First-principles data

formula, symmetry, theory, density of electronic states g(E) within roughly 0.2 eV on either side of the Fermi level [states/eV per atom], average Fermi velocity [10⁵ m/s], G_Hill [GPa], E_Hill [GPa], single-crystal elastic constant C11 [GPa], single-crystal elastic constant C12 [GPa]
CoGaGe, F-43m, GGA-PBEsol, 0.642, 5.948, 44.92, 121.7, 190.9, 114.0